DFT results

Task: estimate the HSE result for Al6NP5 (space group P3m1).
Answer: theoretical minimum direct band gap 1.484 eV and hole effective mass (harmonic mean over directions) 0.411 m0

Task: estimate the HSEsol+SOC result for BSi2As (space group I-42d, #122).
Answer: theoretical minimum direct band gap 0.525 eV

Q: What does HSE give for NaYO2 (space group P63/mmc, #194) (under uniaxial strain of +2% in the [11-20] direction)?
A: The theoretical minimum direct band gap is 5.509 eV, the E_strain is 3.515 meV/atom and the uniaxial tensile stress (negative in compression) is 3.976 GPa.

Task: estimate the PBE0+SOC result for CsPbO6I (space group P312, #149) (fixed CsGeO6I cell).
Answer: theoretical minimum direct band gap 5.160 eV